Simulation summary

| Compound | Case | Functional | Remark | Result |
|---|---|---|---|---|
| monoclinic HfO2 | vacancy–niobium defect pair (V_O–Nb_Hf), charge -3, spin 1, on the O site with 3 Hf at a mean 2.08 Å, about C1 symmetry, nucleus: O with 2 Hf at 1.98 to 2.05 Å and 1 Nb at 2.17 Å, 2.17 Å from the atom with the most spin | HSE06 hybrid DFT | the ground state is unsure | atomic p spin population ρp (PAW sphere) 0.004 electrons |
| low quartz (SiO2) | zirconium–aluminum defect pair (Zr_Si–Al_Si), N↑ − N↓ equivalent to 1 μB at q = 0 and 0 μB at q = -1 | DD-r2SCAN | the pair isn't bound at some charges; such values missed their lab check | PL FWHM (0 K, electron capture, initial charge 0) 0.68 eV; emission bandwidth at 0 K for hole capture by a center of charge -1 0.64 eV |